First-principles data

1. methyl-functionalized amorphous SiO2 (model of SiOCH) with 2.8 Si-CH3/nm² and 1.4 OH/nm², bis(ethylcyclopentadienyl)ruthenium adsorbed on a full inhibitor layer of pivalic acid (bound by tBuCOOH + OH* → C5H9O2* + H2O; 0.7 per nm²), supercell area 1.45 nm², p_gas = 10 Pa: transition-state theory on optB88-vdW//r²SCAN+rVV10 (remark: not checked against measurements; one patch of a glass that a learned potential made; the slab may have a lower form; with estimated vibrations) log₁₀ of the equilibrium fractional surface coverage of the undissociated molecule at 250 °C, reactions excluded -5.6
2. amorphous Al2O3 film surface with an areal OH density of 7.2/nm², MoCl5 adsorbed on a full inhibitor layer of pivalic acid (bound by tBuCOOH + OH* → C5H9O2* + H2O; 3.6 per nm²), less one molecule per cell,, supercell area 1.11 nm², p_gas = 10 Pa: transition-state theory on rev-vdW-DF2//r²SCAN+rVV10 (remark: not checked against measurements; one patch of a glass that a learned potential made; the slab has a lower form; with estimated vibrations) log₁₀ of the equilibrium fractional surface coverage of the undissociated molecule at 400 °C, reactions excluded -8.2
3. bare Mo(110), bis(cyclopentadienyl)dihydridomolybdenum adsorbed on a full inhibitor layer of acetic acid (bound by AcOH → C2H3O* + O* + ½ H2; 3.9 per nm²), 1.54 nm² cell, gas at 10 Pa: transition-state theory on optB88-vdW//r²SCAN+rVV10 (remark: not checked against measurements; with estimated vibrations) log₁₀ of the equilibrium fractional surface coverage of the undissociated molecule at 250 °C, reactions excluded -10.4
4. clean copper (111) surface, tricarbonyl(2,3-dimethylbutadiene)ruthenium adsorbed on a full inhibitor layer of butylphosphonic acid (bound by BuPO3H2 → PC4H10O3* + ½ H2; 5.4 per nm²), supercell area 1.48 nm², p_gas = 10 Pa: transition-state theory on optB88-vdW//r²SCAN+rVV10 (remark: not checked against measurements; with estimated vibrations) log₁₀ of the equilibrium fractional surface coverage of the undissociated molecule at 250 °C, reactions excluded -9.6
5. pristine TiN(100), tricarbonyl(2,3-dimethylbutadiene)ruthenium adsorbed on a full inhibitor layer of aniline (bound by aniline → C6H6N* + ½ H2; 4.5 per nm²), less one molecule per cell,, supercell area 1.78 nm², p_gas = 10 Pa: transition-state theory on rev-vdW-DF2//r²SCAN+rVV10 (remark: not checked against measurements; with estimated vibrations) log₁₀ of the equilibrium fractional surface coverage of the undissociated molecule at 250 °C, reactions excluded -13.0
6. clean platinum (111) surface, HfCl4 adsorbed on a full inhibitor layer of trimethoxy(propyl)silane (bound by Si(nPr)(OMe)3 → SiC6H15O3* + ½ H2; 1.8 per nm²), supercell area 1.67 nm², p_gas = 10 Pa: transition-state theory on rev-vdW-DF2//r²SCAN+rVV10 (remark: not checked against measurements; with estimated vibrations) log₁₀ of the equilibrium fractional surface coverage of the undissociated molecule at 250 °C, reactions excluded -2.2
7. clean ruthenium (0001) surface, aniline adsorbed, supercell area 1.01 nm², p_gas = 10 Pa: transition-state theory on optB88-vdW//r²SCAN+rVV10 (remark: not checked against measurements) log₁₀ of the equilibrium fractional surface coverage of the undissociated molecule at 250 °C, reactions excluded 0.0
8. Co(0001) surface with a full monolayer of hydrogen adsorbed at fcc sites, butanethiol adsorbed, supercell area 0.84 nm², p_gas = 10 Pa: transition-state theory on r²SCAN+rVV10 (remark: not checked against measurements) log₁₀ of the equilibrium fractional surface coverage of the undissociated molecule at 250 °C, reactions excluded -7.6
9. amorphous Si3N4 with 4.3 NH2 and 4.3 NH per nm², dimethylbis(methylcyclopentadienyl)hafnium adsorbed, 2.33 nm² cell, gas at 10 Pa: transition-state theory on optB88-vdW//r²SCAN+rVV10 (remark: not checked against measurements; one patch of a glass that a learned potential made; the slab has a lower form) log₁₀ of the equilibrium fractional surface coverage of the undissociated molecule at 250 °C, reactions excluded -5.2
10. amorphous MoO3 with 4.1 OH per nm² (a model of molybdenum's native oxide), butanal adsorbed, 1.46 nm² cell, gas at 10 Pa: transition-state theory on rev-vdW-DF2//r²SCAN+rVV10 (remark: not checked against measurements; one patch of a glass that a learned potential made) log₁₀ of the equilibrium fractional surface coverage of the undissociated molecule at 250 °C, reactions excluded -4.9
11. amorphous HfO2 film surface with an areal OH density of 6.7/nm², tetrakis(dimethylamido)hafnium adsorbed on a full inhibitor layer of 3-hexyne (bound by hexyne + H* → C6H11*; 2.5 per nm²), less one molecule per cell,, supercell area 1.19 nm², p_gas = 10 Pa: transition-state theory on HSE06-D3(BJ)//r²SCAN+rVV10 (remark: not checked against measurements; one patch of a glass that a learned potential made; with estimated vibrations) log₁₀ of the equilibrium fractional surface coverage of the undissociated molecule at 250 °C, reactions excluded -4.9
12. pristine TiC(100), MoF6 adsorbed, supercell area 1.21 nm², p_gas = 10 Pa: transition-state theory on optB88-vdW//r²SCAN+rVV10 (remark: not checked against measurements) log₁₀ of the equilibrium fractional surface coverage of the undissociated molecule at 250 °C, reactions excluded 0.0
13. amorphous TiO2 film surface with an areal OH density of 4.1/nm², MoF6 adsorbed, supercell area 1.46 nm², p_gas = 10 Pa: transition-state theory on r²SCAN+rVV10 (remark: not checked against measurements; one patch of a glass that a learned potential made) log₁₀ of the equilibrium fractional surface coverage of the undissociated molecule at 250 °C, reactions excluded -5.0
14. amorphous WO3 with 4.1 OH/nm² (model of the native oxide on W), tetrakis(tert-butoxo)hafnium adsorbed, supercell area 1.46 nm², p_gas = 10 Pa: transition-state theory on optB88-vdW//r²SCAN+rVV10 (remark: not checked against measurements; one patch of a glass that a learned potential made) log₁₀ of the equilibrium fractional surface coverage of the undissociated molecule at 250 °C, reactions excluded -0.8
15. AlN(0001) with 75% of the surface Al atoms bearing NH2 and 25% bearing NH3, tricarbonyl(1,3-cyclohexadiene)ruthenium adsorbed, supercell area 1.00 nm², p_gas = 10 Pa: transition-state theory on r²SCAN+rVV10 (remark: not checked against measurements; the polar slab has an unscreened field) log₁₀ of the equilibrium fractional surface coverage of the undissociated molecule at 250 °C, reactions excluded -8.6
16. clean tungsten (110) surface, dichlorobis(cyclopentadienyl)hafnium adsorbed on a full inhibitor layer of (dimethylamino)trimethylsilane (bound by SiMe3(NMe2) → SiC5H14N* + ½ H2; 2.0 per nm²), less one molecule per cell,, supercell area 1.48 nm², p_gas = 10 Pa: transition-state theory on rev-vdW-DF2//r²SCAN+rVV10 (remark: not checked against measurements; with estimated vibrations) log₁₀ of the equilibrium fractional surface coverage of the undissociated molecule at 250 °C, reactions excluded 0.0